- GeBiSbTe4, sheet: DFT-r2SCAN (remark: doubtful) IP 5.16 eV
- MnP (100) surface (Pnma, no. 62), 5.1-Å-thick slab: WC net spin moment 1.06 μB/atom
- NaCl-type AsY: DFT-PBE density of states within about 0.2 eV of the Fermi energy 0.111 states/eV per atom
- D03 Fe3Co (Fm-3m): DFT-PBEsol E$_{form}$ -0.02 eV per atom
- MgCdZn2O4 (Amm2), (010) surface, 12.0 Å film: r2SCAN+rVV10 surface formation energy 2.76 J m⁻²
- Sc4AlN5 (C2/m), (100) surface, 18.2 Å film: PET-OMat-S (machine-learned potential) surface formation energy 3.04 J m⁻²
- AgAu$_2$Sn (11$\bar{2}$0) surface (P$\bar{6}$m2, no. 187), 8.4-Å-thick slab: rev-vdW-DF2 (remark: doubtful: it includes the strain energy of another functional's geometry) surface formation energy 0.60 J m⁻²
- Nb$_2$PdS$_3$Se$_3$ (Cm, no. 8): rev-vdW-DF2 density of states within about 0.2 eV of the Fermi energy 0.192 states/eV per atom
- AgLi$_3$ (Fm$\bar{3}$m, no. 225), neutral Li$_\text{Ag}$ defect, supercell size: 32 atoms: LAK density of states within about 0.4 eV of the Fermi energy 0.343 states/eV per atom
- 2H-Se$_2$W, neutral V$_\text{W}$ defect, (0001) biaxial strain ε = +0.5%, 24-atom cell, W-rich limit: PET-OMat-S (machine-learned potential) (remark: doubtful: it includes the strain energy of another functional's geometry) formation enthalpy 4.18 eV
- zabuyelite (Li2CO3) (C2/c), neutral Li vacancy, 36-atom cell: DFT-PBE total spin moment m$_s$ of the cell 1 μ_B, highest spin moment of any atom 0.126 μ_B
- AlN (110) surface (Fm$\bar{3}$m, no. 225), 4.3-Å-thick slab: DFT-PBEsol average nearest-neighbor distance 1.986 Å, film thickness measured between the outermost atomic centers 2.799 Å, shortest nearest-neighbor distance 1.971 Å
- S$_2$Se$_3$Sn$_3$Te, sheet: DFT-HSE06 (remark: doubtful) electron affinity χ 5.22 eV
- GeSiW (I4mm, no. 107), Sn$_\text{Ge}$ defect, 1-in-9 replacement: MS2 density of states within about 0.4 eV of the Fermi energy 0.204 states/eV per atom
- AlCu, (11-20) film, about 8 Å thick: vdW-DF-cx density of states within about 0.2 eV of the Fermi energy 0.366 states/eV per atom
- C$_6$Ge$_5$Si (10$\bar{1}$0) surface (P31m, no. 157), 4.8-Å-thick slab: DFT-PBEsol IP 4.84 eV
- BaBi2Cl8 (C2/m): PET-OMat-S (machine-learned potential) E$_{form}$ -1.55 eV per atom
- Co$_2$FeNi (110) surface (P4/mmm, no. 123), 3.5-Å-thick slab: DFT-PBEsol surface formation energy 2.73 J m⁻²
- rhombohedral LiNbO$_3$ (R3c, no. 161), neutral O$_\text{i}$ defect, 40-atom supercell, referenced to the pure elements: MACE-MPA-0 (machine-learned potential) formation enthalpy 1.39 eV
- InGa3As2Sb2 (P3m1): PET-MAD-S 1.6 (machine-learned potential) volume per atom 27.3 Å3/atom
- Mo$_2$NbW$_2$ (010) surface (Fmm2, no. 42), 4.5-Å-thick slab: AM05 (remark: doubtful: it includes the strain energy of another functional's geometry) surface formation energy 3.24 J m⁻²
- Ni$_3$Sn (100) surface (Pmmn, no. 59), 4.3-Å-thick slab: DFT-PBE surface formation energy 1.32 J m⁻²
- CoFe$_2$Ni (110) surface (P4/mmm, no. 123), 6.2-Å-thick slab: DFT-PBE average nearest-neighbor distance 2.419 Å, film thickness measured between the outermost atomic centers 4.205 Å, shortest nearest-neighbor distance 2.363 Å
- NbS$_4$W (Cm, no. 8), sheet, 2-layer slab: PBE+D3(BJ) vacuum work function 5.91 eV